DFT results

Task: estimate the optB88-vdW//rev-vdW-DF2 result for Ru(dmbd)(CO)3 adsorbed on Ru(0001) precovered with 5.0 O per nm² (1.59 nm² cell, dmbd: 2,3-dimethylbutadiene) (remark: the same calculation in rev-vdW-DF2 missed its lab check on clean surfaces; a ligand is bound by another atom than usual; an adsorbed state may be short-lived).
Answer: change in adsorption energy relative to the clean surface (positive = weaker binding) 0.87 eV

Q: What does optB88-vdW//rev-vdW-DF2 give for H adatom on the Mo(110) surface with an initial H areal density of 11.4 nm⁻² (cell cross-section 1.75 nm^2) (remark: the same calculation in rev-vdW-DF2 missed its lab check on clean surfaces; the clean surface's cell may differ in width)?
A: The change in adsorption energy relative to the clean surface (positive = weaker binding) is -0.01 eV.

Task: estimate the r2SCAN+rVV10//rev-vdW-DF2 result for O* on Ir(111) at an acac* precoverage of 3.1 nm⁻² (1.61 nm² cell, acac: acetylacetonate) (remark: the same calculation in rev-vdW-DF2 missed its lab check on clean surfaces; the layer rearranges into a lower form than its reference; the search may have missed a lower arrangement of the layer; the clean surface's cell may differ in width).
Answer: change in adsorption energy relative to the clean surface (positive = weaker binding) 0.10 eV